Task: estimate the HSE06 result for tetragonal K2HgSiTe4 (space group I-42m) (uniaxial strain ∥ [001]: +1.5%) (remark: doubtful).
Answer: hole effective mass (harmonic mean over directions) 0.777 mₑ

Q: What does r²SCAN give for cubic BaPO3 (space group Fm-3m)?
A: The hole effective mass (harmonic mean over directions) is 0.793 mₑ.

Q: What does PBEsol give for tetragonal beryllium copper iodide (BeCu2I4) (space group I-42m)?
A: The hole effective mass (harmonic mean over directions) is 0.604 mₑ, the VRH shear modulus G is 14.05 GPa, the Hill-averaged Young's modulus is 35.92 GPa, the elastic stiffness c11 is 38.49 GPa and the elastic stiffness c12 is 16.90 GPa.

Q: What does r2SCAN+D3(BJ)-ATM give for triclinic C2H2BClF3N (space group P-1) (at 0.5 GPa) (remark: doubtful)?
A: The hole effective mass (harmonic mean over directions) is 4.576 mₑ.

Q: What does mBJ give for rhombohedral zinc lanthanum lead oxide (ZnLa2PbO6) (space group R-3) (remark: doubtful)?
A: The hole effective mass (harmonic mean over directions) is 1.044 mₑ.

Task: estimate the PBEsol result for hexagonal Bi2CN2O2 (space group P6_3/mmc).
Answer: hole effective mass (harmonic mean over directions) 1.587 mₑ, VRH shear modulus G 25.79 GPa, Hill-averaged Young's modulus 71.55 GPa, elastic stiffness c11 141.6 GPa and elastic stiffness c12 75.65 GPa

Q: What does AK13 give for ScAl3N4 (space group R3m) (-0.75% biaxial strain in the (11-20) plane) (remark: doubtful)?
A: The hole effective mass (harmonic mean over directions) is 1.252 mₑ.

Q: What does r2SCAN+D3(BJ) give for triclinic C22H12S4 (space group P-1) (remark: doubtful)?
A: The hole effective mass (harmonic mean over directions) is 3.885 mₑ.

Task: estimate the PBEsol result for rhombohedral strontium zinc oxide (SrZnO2) (space group R-3m).
Answer: hole effective mass (harmonic mean over directions) 1.321 mₑ, VRH shear modulus G 14.63 GPa, Hill-averaged Young's modulus 40.81 GPa, elastic stiffness c11 83.76 GPa and elastic stiffness c12 35.47 GPa

Task: estimate the TASK result for cubic Xe (space group Fm-3m) (at 8 GPa).
Answer: hole effective mass (harmonic mean over directions) 0.725 mₑ

Task: estimate the SCAN result for tetragonal Rb2GeH5F (space group I4mm).
Answer: hole effective mass (harmonic mean over directions) 1.308 mₑ

Task: estimate the PBEsol result for InGaN2 (space group P-3m1) (remark: doubtful).
Answer: hole effective mass (harmonic mean over directions) 0.662 mₑ

Q: What does LDA give for orthorhombic Ba2GeO4 (space group Ama2) (remark: doubtful)?
A: The hole effective mass (harmonic mean over directions) is 2.447 mₑ.

Task: estimate the rev-vdW-DF2 result for monoclinic hafnium platinum sulfide (HfPt2S6) (space group C2/m).
Answer: hole effective mass (harmonic mean over directions) 0.765 mₑ

Q: What does vdW-DF2 give for orthorhombic Cs2PdF3Cl (space group Amm2) (remark: doubtful)?
A: The hole effective mass (harmonic mean over directions) is 3.434 mₑ.

Task: estimate the PBEsol result for LiLa2NbO6 (space group P21/c) (+1% uniaxial strain along [001], other dimensions held) (remark: doubtful).
Answer: hole effective mass (harmonic mean over directions) 2.347 mₑ